crystal, symmetry, system, theory, net magnetization [Bohr magnetons per atom]
CaCo4In6, I-42m, "(001) surface, 9.5 Å film", vdW-DF-C09, 0.35